Compound & Symmetry & Case & Method & Bulk modulus [GPa] \\
\hline
Li5PTe & P4/mmm & on the lattice of Li5PSe & DFT (PBEsol) & 55 \\